Computed values

A neutral vacant lanthanum site (VLa) (12-fold site) in tetragonal Pd5La2Ge2 (P4/mmm) (cell size N_atoms = 36) was studied in r2SCAN, where its DOS within ~0.4 eV of EF equals 0.508 states/eV per atom. Within optB88-vdW, Pd substituting for Al in Pt3Al (Pm-3m) (25% Pd) is found to have a DOS within ~0.4 eV of EF of 0.868 states/eV per atom. Within r2SCAN+rVV10+SOC, B2 TiRu (Pm-3m) is found to have a DOS within ~0.4 eV of EF of 0.247 states/eV per atom. Platinum at the palladium position (PtPd) (8-fold site) in tetragonal Al4Pd3Y2Mg (P-4m2) (1 out of 12) was studied in PBEsol, where its DOS within ~0.4 eV of EF equals 0.583 states/eV per atom. monoclinic Hf2SSe2Te (Pm) was studied in rev-vdW-DF2 (remark: doubtful), where its DOS within ~0.4 eV of EF equals 0.148 states/eV per atom. Silver at the zinc position (AgZn) in hexagonal Zn6TaTi2 (P6/mmm) (1 out of 18) was studied in PBEsol, where its DOS within ~0.4 eV of EF equals 0.715 states/eV per atom. A neutral vacant titanium site (VTi) (6-fold site) in hexagonal Ti3GeN2 (P6_3/mmc) (cell size N_atoms = 48) was studied in HSE06, where its DOS within ~0.4 eV of EF equals 0.354 states/eV per atom. Sn substituting for In (site 1 of 4) in RhIn5 (Pmma) (1 in 20) was studied in r2SCAN+SOC, where its DOS within ~0.4 eV of EF equals 0.325 states/eV per atom. Within PBEsol, a neutral vacant platinum site (VPt) in half-Heusler SnPtMg (cell size N_atoms = 24) is found to have a DOS within ~0.4 eV of EF of 0.432 states/eV per atom. Ag substituting for Cu (site 1 of 2) in NiCu6Zn (P4/mmm) (1 in 24) was studied in HSE06, where its DOS within ~0.4 eV of EF equals 0.262 states/eV per atom. Within r2SCAN, a neutral vacant palladium site (VPd) (8-fold site) in tetragonal Pd3ZrSc2 (P4/mmm) (cell size N_atoms = 24) is found to have a DOS within ~0.4 eV of EF of 0.905 states/eV per atom. Within optB88-vdW, bismuth at the antimony position (BiSb) in skutterudite Ru4SrSb12 (1 out of 24) is found to have a DOS within ~0.4 eV of EF of 0.658 states/eV per atom. Within PBEsol, a neutral cobalt-on-platinum antisite defect (CoPt) (next to 4 Co and 8 Pt) in tetragonal Pt6CoMn (P4/mmm) (cell size N_atoms = 32) (remark: not the ground state) is found to have a DOS within ~0.4 eV of EF of 1.095 states/eV per atom, a degree of spin polarisation around EF of -24.00 % and a maximum spin magnetic moment on a single atom of 3.778 μ_B. Within LDA, cubic MgBa2SbO6 (Fm-3m) is found to have a DOS within ~0.4 eV of EF of 0.668 states/eV per atom. Within PBEsol, tetragonal Zn3Au2Ni3 (P-4m2) is found to have a DOS within ~0.4 eV of EF of 0.576 states/eV per atom. Br substituting for F (2-fold site) in FeAg3F7 (Cmmm) (14.3% Br) was studied in r2SCAN (remark: not the ground state), where its DOS within ~0.4 eV of EF equals 0.398 states/eV per atom, its degree of spin polarisation around EF equals 60.79 %, its total spin moment per cell equals 4 μ_B and its maximum spin magnetic moment on a single atom equals 3.971 μ_B.